First-principles data

HSE06-D3//r²SCAN+rVV10 run on WF₆ adsorbed on a fluorinated α-Al₂O₃(0001) surface bearing 5.1 terminal F/nm² and 5.1 bridging F/nm², coverage 0.73 per nm², intact (remark: not checked against measurements) finished: adsorption energy (negative if bound) = -0.58 eV
rev-vdW-DF2//r²SCAN+rVV10 run on GeH₄/monolayer WS₂, freestanding, coverage 0.72 per nm², intact (remark: not checked against measurements) finished: adsorption energy (negative if bound) = -0.19 eV
ωB97M-V//r²SCAN+rVV10 run on SiH3(NiPr2) adsorbed on hydroxylated wurtzite ZnO(0001), with 5.6 bridging OH per nm², coverage 0.92 per nm², intact (remark: not checked against measurements; the slab has an unscreened polarization field; at best metastable, as a reacted form is lower in r2SCAN+rVV10; a bond of the surface opens) finished: adsorption energy (negative if bound) = -1.25 eV
r²SCAN+rVV10 run on CoCp(CO)2 adsorbed on aminated monoclinic HfO2(001), with 3.8 bridging NH2 and 3.8 bridging OH per nm², coverage 0.95 per nm², intact (remark: not checked against measurements; the surface is metastable, as it has a lower form; at best metastable, as a reacted form is lower in r2SCAN+rVV10) finished: adsorption energy (negative if bound) = -0.75 eV
RPBE run on PH₃/Re(0001), clean surface, coverage 0.95 per nm², intact (remark: the same calculation in r2SCAN+rVV10 missed its lab check; at best metastable, as a reacted form is lower in r2SCAN+rVV10) finished: adsorption energy (negative if bound) = -0.99 eV
RPBE//rev-vdW-DF2 run on Ru(EtCp)(dmpd) adsorbed on Ru(10-15) precovered with 5.9 O per nm², 1.69 nm² cell, dmpd: 2,4-dimethylpentadienyl (remark: the same calculation in rev-vdW-DF2 missed its lab check on clean surfaces; the layer rearranges into a higher form than its reference, and a lower one may exist; the search may have missed a lower arrangement of the layer) finished: adsorption energy E_ads (negative = bound) = -0.36 eV, E_ads − E_ads(clean surface), positive if weaker = 1.18 eV
HSE06-D3//r²SCAN+rVV10 run on BF₃ on the GaN(0001) surface with 3/4 ML OH and 1/4 ML H₂O on the top Ga atoms, coverage 0.95 per nm², intact (remark: not checked against measurements; the slab has an unscreened polarization field; the surface is metastable, as it has a lower form) finished: adsorption energy (negative if bound) = -1.41 eV
rev-vdW-DF2 run on Ir(acac)(CO)₂ adsorbed on Si-precovered Ir(211) (2.2 Si/nm²), 1.82 nm² cell, acac: acetylacetonate (remark: this method missed its lab check on clean surfaces) finished: adsorption energy E_ads (negative = bound) = -3.38 eV